Formula, Space group, Theory, "Electrons per atom (filled shells, Nd 5d)", "Band centre from the valence band top (filled shells, Nd 5d) [eV]", "Electrons per atom (filled shells, Cu 3d)", "Band centre from the valence band top (filled shells, Cu 3d) [eV]", "Electrons per atom (filled shells, O 2p)", "Band centre from the valence band top (filled shells, O 2p) [eV]"
Nd2CuO4, Cmce, r²SCAN+U, 1.3, -3.12, 9.2, -3.55, 5.0, -2.73